DFT results

gallium arsenide, O_{As}, charge +1, no free-carrier scattering, 1e20 defects/cm³ by HSE06 (partly with r²SCAN force constants) + T-matrix and Boltzmann transport (remark: the same calculation in r2SCAN missed its lab check on dopants that give free carriers) => mean inverse phonon lifetime at 0.5 THz from the defect mass difference alone 0.0072 ns⁻¹, mean inverse phonon lifetime at 1 THz from the defect mass difference alone 0.12 ns⁻¹, mean inverse phonon lifetime at 1.5 THz from the defect mass difference alone 0.70 ns⁻¹, mean inverse phonon lifetime at 2 THz from the defect mass difference alone 3.6 ns⁻¹, mean inverse phonon lifetime at 3 THz from the defect mass difference alone 20 ns⁻¹, mean inverse phonon lifetime at 4 THz from the defect mass difference alone 6.6 ns⁻¹
ZnInGaO4 (space group R3m), F on O's site, ordered model, (1 Ga + 3 Zn)-coordinated O site, charge +1, no free-carrier scattering, 1e20 defects/cm³ by PBEsol (partly with r²SCAN force constants) + T-matrix and Boltzmann transport (remark: the same calculation in r2SCAN missed its lab check on dopants that give free carriers; the real, disordered material conducts heat much less well) => mean inverse phonon lifetime at 0.5 THz from the defect mass difference alone 1.2e-05 ns⁻¹, mean inverse phonon lifetime at 1 THz from the defect mass difference alone 0.00019 ns⁻¹, mean inverse phonon lifetime at 1.5 THz from the defect mass difference alone 0.00093 ns⁻¹, mean inverse phonon lifetime at 2 THz from the defect mass difference alone 0.0034 ns⁻¹, mean inverse phonon lifetime at 3 THz from the defect mass difference alone 0.035 ns⁻¹, mean inverse phonon lifetime at 4 THz from the defect mass difference alone 0.044 ns⁻¹
4H-silicon carbide, Be_{C}, 4H polytype, quasi-cubic (k) C site, charge +4, Be relaxed off the site, like an interstitial beside a vacancy, no free-carrier scattering, 1e20 defects/cm³ by HSE06 (partly with r²SCAN force constants) + T-matrix and Boltzmann transport (remark: the same calculation in r2SCAN missed its lab check on dopants that give free carriers; from a small supercell, whose images affect the defect strongly) => mean inverse phonon lifetime at 2 THz from the defect mass difference alone 0.00079 ns⁻¹, mean inverse phonon lifetime at 3 THz from the defect mass difference alone 0.0040 ns⁻¹, mean inverse phonon lifetime at 4 THz from the defect mass difference alone 0.013 ns⁻¹, mean inverse phonon lifetime at 6 THz from the defect mass difference alone 0.071 ns⁻¹, mean inverse phonon lifetime at 8 THz from the defect mass difference alone 0.28 ns⁻¹, mean inverse phonon lifetime at 12 THz from the defect mass difference alone 0.51 ns⁻¹
C (space group Fd-3m), Zr on C's site, neutral, 1e20 defects/cm³ by r²SCAN + T-matrix and Boltzmann transport (remark: this method missed its lab check) => mean inverse phonon lifetime at 4 THz from the defect mass difference alone 2.9 ns⁻¹, mean inverse phonon lifetime at 6 THz from the defect mass difference alone 32 ns⁻¹, mean inverse phonon lifetime at 8 THz from the defect mass difference alone 480 ns⁻¹, mean inverse phonon lifetime at 12 THz from the defect mass difference alone 150 ns⁻¹, mean inverse phonon lifetime at 16 THz from the defect mass difference alone 66 ns⁻¹, mean inverse phonon lifetime at 24 THz from the defect mass difference alone 76 ns⁻¹
gallium phosphide, C_{Ga}, charge +1, no free-carrier scattering, 1e20 defects/cm³ by PBEsol (partly with r²SCAN force constants) + T-matrix and Boltzmann transport (remark: the same calculation in r2SCAN missed its lab check on dopants that give free carriers) => mean inverse phonon lifetime at 0.5 THz from the defect mass difference alone 0.0074 ns⁻¹, mean inverse phonon lifetime at 1 THz from the defect mass difference alone 0.12 ns⁻¹, mean inverse phonon lifetime at 1.5 THz from the defect mass difference alone 0.67 ns⁻¹, mean inverse phonon lifetime at 2 THz from the defect mass difference alone 2.6 ns⁻¹, mean inverse phonon lifetime at 3 THz from the defect mass difference alone 25 ns⁻¹
β-silicon nitride, O_{N}, 2c (on the threefold axis) N site, charge +1, no free-carrier scattering, 1e20 defects/cm³ by PBEsol (partly with r²SCAN force constants) + T-matrix and Boltzmann transport (remark: the same calculation in r2SCAN missed its lab check on dopants that give free carriers; this method makes the pure crystal's conductivity far too high) => mean inverse phonon lifetime at 2 THz from the defect mass difference alone 0.00078 ns⁻¹, mean inverse phonon lifetime at 3 THz from the defect mass difference alone 0.0048 ns⁻¹, mean inverse phonon lifetime at 4 THz from the defect mass difference alone 0.010 ns⁻¹, mean inverse phonon lifetime at 6 THz from the defect mass difference alone 0.081 ns⁻¹, mean inverse phonon lifetime at 8 THz from the defect mass difference alone 0.46 ns⁻¹, mean inverse phonon lifetime at 12 THz from the defect mass difference alone 3.9 ns⁻¹
c-boron arsenide, Sb_{B}, charge +1, 1 unpaired electron, no free-carrier scattering, 1e20 defects/cm³ by PBEsol (partly with r²SCAN force constants) + T-matrix and Boltzmann transport (remark: the same calculation in r2SCAN missed its lab check on dopants that give free carriers; leaves out scattering by the defect's spin or reorientation; from a small supercell, whose images affect the defect strongly) => mean inverse phonon lifetime at 1.5 THz from the defect mass difference alone 0.72 ns⁻¹, mean inverse phonon lifetime at 2 THz from the defect mass difference alone 3.1 ns⁻¹, mean inverse phonon lifetime at 3 THz from the defect mass difference alone 53 ns⁻¹, mean inverse phonon lifetime at 4 THz from the defect mass difference alone 95 ns⁻¹, mean inverse phonon lifetime at 6 THz from the defect mass difference alone 32 ns⁻¹, mean inverse phonon lifetime at 8 THz from the defect mass difference alone 43 ns⁻¹
beta-Ga2O3 (space group C2/m), As on Ga's site, octahedral Ga site, charge +2, no free-carrier scattering, 1e20 defects/cm³ by HSE06 (partly with r²SCAN force constants) + T-matrix and Boltzmann transport (remark: the same calculation in r2SCAN missed its lab check on dopants that give free carriers; the longest shear waves are probably too slow) => mean inverse phonon lifetime at 1 THz from the defect mass difference alone 0.00045 ns⁻¹
zinc oxide, Ga_{Zn}, charge +1, no free-carrier scattering, 1e20 defects/cm³ by PBEsol (partly with r²SCAN force constants) + T-matrix and Boltzmann transport (remark: the same calculation in r2SCAN missed its lab check on dopants that give free carriers; the longest shear waves are probably too slow) => mean inverse phonon lifetime at 0.5 THz from the defect mass difference alone 5.6e-05 ns⁻¹, mean inverse phonon lifetime at 1 THz from the defect mass difference alone 0.00089 ns⁻¹
zinc-blende Ge0.5Si0.5, P_{Ge}, ordered model, charge +1, no free-carrier scattering, 1e20 defects/cm³ by PBEsol (partly with r²SCAN force constants) + T-matrix and Boltzmann transport (remark: the same calculation in r2SCAN missed its lab check on dopants that give free carriers; the real, disordered material conducts heat much less well) => mean inverse phonon lifetime at 0.5 THz from the defect mass difference alone 0.0039 ns⁻¹, mean inverse phonon lifetime at 1 THz from the defect mass difference alone 0.064 ns⁻¹, mean inverse phonon lifetime at 1.5 THz from the defect mass difference alone 0.35 ns⁻¹, mean inverse phonon lifetime at 2 THz from the defect mass difference alone 1.5 ns⁻¹, mean inverse phonon lifetime at 3 THz from the defect mass difference alone 19 ns⁻¹, mean inverse phonon lifetime at 4 THz from the defect mass difference alone 44 ns⁻¹
wurtzite GaN (space group P63mc), Co on Ga's site, charge -1, 3 unpaired electrons, no free-carrier scattering, 1e20 defects/cm³ by r²SCAN + T-matrix and Boltzmann transport (remark: this method missed its lab check on dopants that give free carriers; leaves out scattering by the defect's spin or reorientation) => mean inverse phonon lifetime at 1 THz from the defect mass difference alone 0.0011 ns⁻¹, mean inverse phonon lifetime at 1.5 THz from the defect mass difference alone 0.0056 ns⁻¹, mean inverse phonon lifetime at 2 THz from the defect mass difference alone 0.019 ns⁻¹, mean inverse phonon lifetime at 3 THz from the defect mass difference alone 0.11 ns⁻¹, mean inverse phonon lifetime at 4 THz from the defect mass difference alone 0.56 ns⁻¹, mean inverse phonon lifetime at 6 THz from the defect mass difference alone 3.8 ns⁻¹
α-alumina (space group R-3c), C_{O}, charge -2, no free-carrier scattering, 1e20 defects/cm³ by PBEsol (partly with r²SCAN force constants) + T-matrix and Boltzmann transport (remark: the same calculation in r2SCAN missed its lab check on dopants that give free carriers; the change in the bonds probably reaches beyond the atoms calculated) => mean inverse phonon lifetime at 2 THz from the defect mass difference alone 0.0017 ns⁻¹, mean inverse phonon lifetime at 3 THz from the defect mass difference alone 0.0083 ns⁻¹, mean inverse phonon lifetime at 4 THz from the defect mass difference alone 0.026 ns⁻¹, mean inverse phonon lifetime at 6 THz from the defect mass difference alone 0.14 ns⁻¹, mean inverse phonon lifetime at 8 THz from the defect mass difference alone 0.30 ns⁻¹, mean inverse phonon lifetime at 12 THz from the defect mass difference alone 6.7 ns⁻¹
aluminum nitride, Mn_{Al}, neutral, 4 unpaired electrons, 1e20 defects/cm³ by PBEsol (partly with r²SCAN force constants) + T-matrix and Boltzmann transport (remark: the same calculation in r2SCAN missed its lab check; leaves out scattering by the defect's spin or reorientation; sensitive to a small gap between the defect's levels) => mean inverse phonon lifetime at 2 THz from the defect mass difference alone 0.16 ns⁻¹, mean inverse phonon lifetime at 3 THz from the defect mass difference alone 0.99 ns⁻¹, mean inverse phonon lifetime at 4 THz from the defect mass difference alone 4.3 ns⁻¹, mean inverse phonon lifetime at 6 THz from the defect mass difference alone 64 ns⁻¹, mean inverse phonon lifetime at 8 THz from the defect mass difference alone 46 ns⁻¹, mean inverse phonon lifetime at 12 THz from the defect mass difference alone 36 ns⁻¹